hybrid DFT (HSE06) run on ordered ZnSe0.25S0.75 (P-43m, #215), rhenium on the zinc site, ordered alloy finished: nearest-neighbour distance dNN of Re (neighbour: S), charge 0 = 2.41 Å, Δr(Re) from the lattice site, q = 0 = 0.23 Å, nearest-neighbour distance dNN of Re (neighbour: S), charge -1 = 2.37 Å, Δr(Re) from the lattice site, q = -1 = 0.54 Å